DFT results

We ran DFT (PBEsol) on K on the Sr site in åkermanite-type Sr$_2$CuSi$_2$O$_7$ (1/8 substitution) and found that its net spin magnetization integrated over the cell is 5 μ_B and its max. atomic spin moment m$_s$ is 0.720 μ_B. We ran HSE06 hybrid DFT on a neutral Ge monovacancy (next to 1 Ge and 3 Si) in rhombohedral SnGe$_4$Si$_9$ (space group R3m) (42-atom cell, chemical potentials of the pure elements) (remark: doubtful: it includes the strain energy of another functional's geometry) and found that its E$_f$ is 3.10 eV. When Sc substituting for Mo (site 1 of 2) in Mo2V2S7Se (space group P3m1) (1 in 6) is calculated with HSE06+D3(BJ), the DOS near E$_F$ (about ±0.4 eV) is 0.106 states/eV per atom, the spin polarization P close to the Fermi level is 1.73 %, the net spin magnetization integrated over the cell is 6.054 μ_B and the max. atomic spin moment m$_s$ is 1.051 μ_B. When the (11$\bar{2}$0) surface of rhombohedral potassium metaniobate (space group R$\bar{3}$) (10.9-Å-thick slab) is calculated with AM05, the computed VBM–CBM gap is 3.88 eV. We ran r2SCAN meta-GGA on S on the N site in trigonal Zr$_2$TiMo$_3$N$_6$ (space group P312) (1/18 substitution) (remark: doubtful: the cells may differ in a second way, such as a distortion that only some of them made, so their differences needn't come from the stated change) and found that its substitution energy is 1.18 eV. We ran DFT (PBEsol) on the (100) surface of orthorhombic Y$_2$Se$_2$Te (space group Immm) (8.4-Å-thick slab) and found that its computed VBM–CBM gap is 1.07 eV. We ran HSE06 hybrid DFT on F on the O site (next to 1 Nb) in tetragonal NbMoO$_5$ (space group P4/nmm) (1/20 substitution) (remark: doubtful: the cell isn't fully relaxed) and found that its DOS near E$_F$ (about ±0.4 eV) is 0.284 states/eV per atom. When Ge on the Ga site in hexagonal Ti$_2$GaN (space group P6$_3$/mmc) (1/8 substitution) is calculated with DFT-LDA, the DOS near E$_F$ (about ±0.4 eV) is 0.443 states/eV per atom. We ran DFT (PBEsol) on the (110) surface of tetragonal Zr$_4$FeGa (space group P4/mcc) (9.1-Å-thick slab) and found that its work function φ is 3.23 eV. When rhombohedral K$_4$ZnSb$_2$ (space group R$\bar{3}$m) is calculated with r2SCAN meta-GGA (remark: doubtful), the reciprocal of the direction-averaged inverse hole effective mass is 1.747 m_0. When Cr substituting for Mo in Ti2MoSi2 (space group P4/mbm) (1 in 6) is calculated with DFT-LDA, the DOS near E$_F$ (about ±0.4 eV) is 0.550 states/eV per atom. When tetragonal CrPd$_{12}$Bi$_3$ (space group P4/mmm) is calculated with r2SCAN meta-GGA, the DOS near E$_F$ (about ±0.4 eV) is 0.575 states/eV per atom, the spin polarization P close to the Fermi level is 29.12 % and the max. atomic spin moment m$_s$ is 3.684 μ_B. When Ta2Nb2CrN5 (space group I4mm) is calculated with MACE-MPA-0 (machine-learned potential) (remark: not the ground state), the bulk modulus is 286 GPa. We ran DFT (PBEsol) on Sr on the Rb site in α-rubidium azide (1/8 substitution) (remark: doubtful) and found that its net spin magnetization integrated over the cell is 0.235 μ_B and its max. atomic spin moment m$_s$ is 0.008 μ_B. We ran PET-OMat-S (machine-learned potential) on a neutral Sb monovacancy in trigonal Ni$_2$AuInSb (space group P3m1) (45-atom cell, chemical potentials of the pure elements) and found that its E$_f$ is 1.86 eV. We ran DFT (PBEsol) on the (100) surface of SrPd2Si2 (space group I4/mmm) (6.4 Å film) and found that its work function φ is 3.64 eV.